Calculated properties

Crystal & Space group & Method & Nearest neighbours (Ti–Pd) [Å] & Nearest neighbours (Ti–Ti) [Å] & Nearest neighbours (Ti–Zn) [Å] \\
\hline
Ti12PdZn3 & P4/mmm & r²SCAN & 2.83 & 2.83 & 2.83 \\